First-principles data

- K4BiAsO5 (Amm2): MACE-MPA-0 (machine-learned potential) (remark: without LO-TO splitting) highest zone-center phonon frequency 751 cm-1
- CdCoO2 (R-3m), -3.6% (11-20) biaxial strain, out-of-plane dimension fixed: DFT-PBEsol density of states within about 0.2 eV of the Fermi level 0.897 states/eV per atom, mean Fermi velocity 0.947 10⁵ m/s, spin polarisation near the Fermi level -94.66 %, largest spin moment on one atom 2.440 μB, mean in-plane stress, positive in tension -16.34 GPa
- Na5O6V2 (P-31m): PBE+U lattice constant a 5.567 Å, lattice constant c 6.414 Å
- MoO6W (Cmm2): DFT-r2SCAN formation energy -2.21 eV/atom
- Al3InO6 (Pm): DFT-PBE formation energy -2.42 eV/atom
- GaAl3O6 (R-3), +1% uniaxial strain along [11-20]: DFT-PBEsol (remark: doubtful) hole mass (harmonic mean over directions) 1.912 m_e
- B2NAs (P-4m2): GFN1-xTB (tight binding) (remark: without LO-TO splitting) highest zone-center phonon frequency 851 cm-1
- Cs3F9Fe2Zn (P6_3/mmc): PBE+U net magnetic moment 0.00 μB/atom